| crystal | symmetry | system | functional | remark | calculated direct gap Eg,dir [eV] |
|---|---|---|---|---|---|
| Ge₂O₆Ti | C2 | biaxial ε∥ = -2%, (010) plane | DFT (PBE) | - | 4.145 |
| Hf₅S₆Se₄ | P3m1 | - | DFT-LDA | doubtful: the gap is so narrow that the bands may be crossed or inverted | 0.864 |
| GeRu₄Si₃ | R3 | (0001) biaxial strain, ε∥ = -4.5%, ε⊥ = 0 | PW91 | doubtful: the gap is so narrow that the bands may be crossed or inverted | 0.150 |
| SSeZr | - | 2D slab | DFT-LDA | - | 1.153 |
| HZO | Pc | [001] axis strained uniaxially by -2.4% | hybrid DFT (HSE06) | - | 5.890 |
| SeTe₂Y₂ | P6̄m2 | constrained to the Y₂STe₂ lattice | GW (G₀W₀@PBE) | - | 2.351 |
| AsGaInP | Pmm2 | - | hybrid DFT (HSE06) | - | 0.645 |
| orthorhombic iron disulphide | - | biaxial ε∥ = -1%, (001) plane | hybrid DFT (HSE06) | - | 2.743 |